Simulation summary

Formula & Space group & System & Functional & Remark & Result \\
\hline
OH-terminated α-cristobalite SiO$_{2}$(101) with 4.9 single Si-OH groups per nm² & - & band of the antisymmetric Zr-N stretch of N bonded to two C and Zr (mixed with the rock of CH3 bonded to N; one mode per cell) at the reacting site after the step Hf-O-H* + Zr(NMe2)4 → Hf-O-Zr(NMe2)3* + HNMe2 (earlier: HfCl4 binds at O-H and loses Cl as HCl, then H2O replaces the grafted group's Cl with OH, releasing HCl (three times)), cell area 1.6 nm² & r2SCAN+rVV10 & the product may have lower forms & mean bond length ⟨r⟩ of the stretching bonds 2.050 Å; longitudinal Cartesian force constant between the bonded atoms 16.6 eV/Å²; band composition (share of the assigned motion) 40 % \\
monoclinic HfO2 & P21/c & In on Hf's site next to N on O's site, charge -1, spin 1/2, on the O site with 3 Hf at a mean 2.08 Å, about C1 symmetry, nucleus: N with 2 Hf at 2.10 to 2.16 Å and 1 In at 2.11 Å, part of the defect and with the most spin & HSE06 hybrid DFT & this charge is never the stable one & smallest-magnitude principal value of the ¹⁴N hyperfine tensor -17.2 MHz; principal component of A(¹⁴N) with the second-largest magnitude -17.9 MHz; principal ¹⁴N hyperfine coupling constant of largest magnitude 95.7 MHz; core-polarization contribution to the ¹⁴N isotropic hyperfine coupling constant -38.2 MHz \\